methylated amorphous SiO2 (a model of SiOCH), with 2.8 Si-CH3 and 1.4 OH per nm², reaction O-H* + SiH(NMe2)3 → O-SiH(NMe2)2* + HNMe2 (SiH(NMe2)3 = tris(dimethylamino)silane), 1.45 nm² cell, gas at 10 Pa / transition-state theory on optB88-vdW//r²SCAN+rVV10 (remark: r2SCAN+rVV10 missed its lab check on sticking probabilities; a higher saddle may lie on the way; one patch of a glass that a learned potential made; the slab may have a lower form) / E_a(from adsorbed state, 250 °C) in the Arrhenius rate law 0.51 eV / log10 of the rate constant from the adsorbed state in s⁻¹ at 250 °C 6.3 / decadic logarithm of the reverse reaction rate constant, k in s⁻¹, at 250 °C 11.0 / log10 of the probability of reaction per gas-surface collision at 250 °C -2.9
clean (111) surface of copper, reaction RuCp2 → C10H9Ru* + H* (by C-H scission; RuCp2 = bis(cyclopentadienyl)ruthenium) at a full inhibitor layer of aniline (bound by aniline → C6H6N* + ½ H2; 5.4 per nm²), less one molecule per cell,, 1.48 nm² supercell, gas pressure 10 Pa / transition-state theory on r²SCAN+rVV10 (remark: not checked against measurements; a higher saddle may lie on the way; with estimated vibrations) / E_a(from adsorbed state, 250 °C) in the Arrhenius rate law 3.22 eV / log₁₀ of the Arrhenius prefactor for the surface reaction starting from the adsorbed state, in s⁻¹, at 250 °C 12.7 / log10 of the rate constant from the adsorbed state in s⁻¹ at 250 °C -18.3 / decadic logarithm of the reverse reaction rate constant, k in s⁻¹, at 250 °C 5.4 / log10 of the probability of reaction per gas-surface collision at 250 °C -29.9
a-HfO2 with a surface OH coverage of 6.7 per nm², reaction [C2H3O2]* + Hf(MeCp)2Me(OMe) → Me* + [C2H3O2]Hf(MeCp)2(OMe)* (Hf(MeCp)2Me(OMe) = methoxo(methyl)bis(methylcyclopentadienyl)hafnium) at a full inhibitor layer of acetic acid (bound by AcOH + OH* → C2H3O2* + H2O; 6.7 per nm²), 1.19 nm² supercell, gas pressure 10 Pa / transition-state theory on ωB97M-V//r²SCAN+rVV10 (remark: not checked against measurements; one patch of a glass that a learned potential made; other bonds change too; with estimated vibrations) / E_a(from adsorbed state, 250 °C) in the Arrhenius rate law 1.91 eV / log10 of the rate constant from the adsorbed state in s⁻¹ at 250 °C -7.6 / decadic logarithm of the reverse reaction rate constant, k in s⁻¹, at 250 °C 10.7 / log10 of the forward rate per site in s⁻¹ at 250 °C, ignoring the reverse reaction -13.5
a-Al2O3 with a surface OH coverage of 7.2 per nm², reaction OH* + benzotriazole → C6H4N3* + H2O, 1.11 nm² supercell, gas pressure 10 Pa / transition-state theory on optB88-vdW//r²SCAN+rVV10 (remark: r2SCAN+rVV10 missed its lab check on sticking probabilities; a higher saddle may lie on the way; includes a surface proton's move; one patch of a glass that a learned potential made; other bonds change too; the slab has a lower form) / E_a(from adsorbed state, 250 °C) in the Arrhenius rate law 0.53 eV / log10 of the rate constant from the adsorbed state in s⁻¹ at 250 °C 7.2
clean (110) surface of tungsten, reaction C5H14NSi* + H2O → SiMe3(NMe2) + OH* at a full inhibitor layer of (dimethylamino)trimethylsilane (bound by SiMe3(NMe2) → SiC5H14N* + ½ H2; 2.0 per nm²), 1.48 nm² supercell, gas pressure 10 Pa / transition-state theory on optB88-vdW//r²SCAN+rVV10 (remark: r2SCAN+rVV10 missed its lab check on layers' densities and losses) / E_a(from adsorbed state, 250 °C) in the Arrhenius rate law 0.37 eV / log10 of the rate constant from the adsorbed state in s⁻¹ at 250 °C 7.9 / decadic logarithm of the reverse reaction rate constant, k in s⁻¹, at 250 °C 2.9 / Arrhenius activation energy for desorption of the gaseous product at 250 °C 1.03 eV / log10 of the desorption rate constant of the gaseous product in s⁻¹ at 250 °C 9.5 / log10 of the probability of reaction per gas-surface collision at 250 °C -5.9
bare Mo(110), reaction [C4H10O3P]* + Ru(tmm)(CO)3 → [C4H10O3P]Ru(tmm)(CO)2* + CO (Ru(tmm)(CO)3 = tricarbonyl(trimethylenemethane)ruthenium) at a full inhibitor layer of butylphosphonic acid (bound by BuPO3H2 → PC4H10O3* + ½ H2; 5.9 per nm²), 1.54 nm² cell, gas at 10 Pa / transition-state theory on rev-vdW-DF2//r²SCAN+rVV10 (remark: not checked against measurements; from a constrained structure, not a true saddle; with estimated vibrations) / E_a(from adsorbed state, 250 °C) in the Arrhenius rate law 7.46 eV / log10 of the rate constant from the adsorbed state in s⁻¹ at 250 °C -61.1 / log10 of the probability of reaction per gas-surface collision at 250 °C -77.1
clean (0001) surface of ruthenium, reaction Ti(NMe2)4 → C8H23N4Ti* + H* (by C-H scission; Ti(NMe2)4 = tetrakis(dimethylamido)titanium) at a full inhibitor layer of acetic acid (bound by AcOH → C2H3O2* + ½ H2; 7.6 per nm²), less one molecule per cell,, 1.57 nm² supercell, gas pressure 10 Pa / transition-state theory on optB88-vdW//r²SCAN+rVV10 (remark: not checked against measurements; with estimated vibrations) / E_a(from adsorbed state, 250 °C) in the Arrhenius rate law 1.19 eV / log10 of the rate constant from the adsorbed state in s⁻¹ at 250 °C -3.3 / log10 of the probability of reaction per gas-surface collision at 250 °C -16.0
bare TiN(100), reaction [C4H10N]* + Ru(tmm)(CO)3 → [C4H10N]Ru(tmm)(CO)2* + CO (Ru(tmm)(CO)3 = tricarbonyl(trimethylenemethane)ruthenium) at a full inhibitor layer of butylamine (bound by BuNH2 → C4H10N* + ½ H2; 5.6 per nm²), 1.78 nm² cell, gas at 10 Pa / transition-state theory on rev-vdW-DF2//r²SCAN+rVV10 (remark: not checked against measurements; from a constrained structure, not a true saddle; its electronic state is in doubt; with estimated vibrations) / E_a(from adsorbed state, 250 °C) in the Arrhenius rate law 3.96 eV / log10 of the rate constant from the adsorbed state in s⁻¹ at 250 °C -26.9